Simulation summary

Crystal; Space group; System; Method; Remark; Result
ZrO2-on-SiO2 dielectric stack on the (001) surface of silicon; -; "Si atom (bonded to 3 Si at 2.35 to 2.42 Å; 0.0 Å from the defect's centre; 0.4 Å into the Si from the Si/SiO2 interface at the channel's lower face) at a Si dangling bond (backed by three Si) (charge -1; 0.4 Å into the Si from the Si/SiO2 interface at the channel's lower face) in a stack"; HSE06 ΔSCF; "atoms' shifts narrowly missed their lab check; one small model of the interface; the frozen core made Si's shifts 12% too large in test molecules"; ΔEB(Si 2p) referenced to the mean EB inside the Si without the defect -1.42 eV
rhombohedral lanthanum aluminate; R-3c, #167; silicon–vacancy defect pair (SiAl–VO), charge +1, atom: Si with 5 O at 1.81 to 1.83 Å, part of the defect; HSE06 ΔSCF on r²SCAN geometries; "such values missed their lab check; the frozen core may make Si's shifts 10 to 20% too large"; Si 2p binding energy minus that of silicon substituting for aluminum in charge state +1 -1.04 eV
SiO2 on (001) silicon under 1.5% in-plane biaxial compression; -; "Si atom (bonded to 4 Si at 2.34 to 2.58 Å; 2.1 Å from the defect's centre; 6.3 Å into the Si from the interface) at a Si vacancy (charge -1; spin moment 1 μB; 7.7 Å into the Si from the interface) in a stack"; HSE06 ΔSCF; "atoms' shifts narrowly missed their lab check; one small model of the interface; the mean of any spin-split line; the frozen core made Si's shifts 12% too large in test molecules; not converged with the cell's size"; ΔEB(Si 2p) referenced to the mean EB inside the Si without the defect -0.67 eV
SiO2/Si0.75Ge0.25(001) system with the in-plane lattice parameter fixed to that of Si; -; "Si atom (bonded to 1 H at 1.48 Å, 2 O at 1.63 to 1.64 Å and 1 Si at 2.36 Å; bonded to the added H; 0.1 Å into the Si0.75Ge0.25 from the interface) at interstitial H (charge 0; spin moment 1 μB; 0.9 Å into the amorphous SiO2 from the interface) in a stack"; HSE06 ΔSCF; "atoms' shifts narrowly missed their lab check; one small model of the interface; the alloy is an ordered stand-in; the mean of any spin-split line; the frozen core made Si's shifts 12% too large in test molecules"; Si 2p BE shift (reference: mean line position inside defect-free Si0.75Ge0.25) 2.05 eV